{"compound": "Cu3Au-type PtCu3", "system": "biaxially strained by -1% in the (110) plane", "method": "TM", "density of states within about 0.2 eV of the Fermi energy [states/eV per atom]": 0.472}
{"compound": "Ba2AgAu4Sb3", "space_group": "P-4m2", "system": "+2.25% uniaxial strain along [110]", "method": "optB88-vdW", "density of states within about 0.2 eV of the Fermi energy [states/eV per atom]": 0.286}
{"compound": "Ti3MoN4", "space_group": "No. 166", "system": "(0001) in-plane biaxial strain of +3%, no out-of-plane cell relaxation", "method": "LDA", "density of states within about 0.2 eV of the Fermi energy [states/eV per atom]": 0.522}
{"compound": "MnPd2Ga", "space_group": "No. 225", "method": "LDA (VWN)", "density of states within about 0.2 eV of the Fermi energy [states/eV per atom]": 0.505, "avg. Fermi velocity vF [10⁵ m/s]": 5.983, "spin polarization P close to the Fermi level [%]": -21.89, "largest atomic spin magnetic moment [Bohr magnetons]": 3.663}
{"compound": "Ta3Nb7", "space_group": "No. 12", "method": "HSE06", "density of states within about 0.2 eV of the Fermi energy [states/eV per atom]": 1.169}
{"compound": "Ti3V2N4", "space_group": "C2/m", "method": "PBEsol", "density of states within about 0.2 eV of the Fermi energy [states/eV per atom]": 0.320, "Hill shear modulus [GPa]": 163.1, "Young's modulus (Voigt–Reuss–Hill average) [GPa]": 403.3, "ν_VRH": 0.236, "speed of sound (longitudinal, polycrystalline) [km s⁻¹]": 9.124, "transverse wave speed cT in a polycrystalline solid [km s⁻¹]": 5.360}
{"compound": "Co4ZnGaN2", "space_group": "P-6m2", "method": "LDA+SOC", "density of states within about 0.2 eV of the Fermi energy [states/eV per atom]": 0.508}
{"compound": "hexagonal TaB2", "system": "-0.5% strain applied along the [0001] axis", "method": "TPSS", "density of states within about 0.2 eV of the Fermi energy [states/eV per atom]": 0.334, "avg. Fermi velocity vF [10⁵ m/s]": 8.764}
{"compound": "PdS2", "space_group": "No. 58", "system": "biaxially strained by +1.2% in the (100) plane", "method": "TM", "density of states within about 0.2 eV of the Fermi energy [states/eV per atom]": 0.580, "strain-induced change in total energy [meV/atom]": 1.771, "half-trace of the in-plane stress tensor (compression negative) [GPa]": 1.318}
{"compound": "ZnTe", "space_group": "No. 194", "method": "LDA", "density of states within about 0.2 eV of the Fermi energy [states/eV per atom]": 0.319, "avg. Fermi velocity vF [10⁵ m/s]": 5.194}
{"compound": "Ta4Ir3", "space_group": "P6/mmm", "method": "PBEsol", "density of states within about 0.2 eV of the Fermi energy [states/eV per atom]": 0.714}
{"compound": "Ta4Mo", "space_group": "No. 87", "method": "v2-sregTM", "density of states within about 0.2 eV of the Fermi energy [states/eV per atom]": 1.028}